Calculated properties

1. NpO5Se (P2_1/m), atomically thin sheet, layer number N = 1: rVV10 electron affinity χ 5.67 eV